Calculated properties

| crystal | symmetry | theory | N(E) within ~0.4 eV of E$_F$ [states/eV per atom] |
|---|---|---|---|
| monoclinic TaSiC$_2$ | Pm | rev-vdW-DF2 | 0.341 |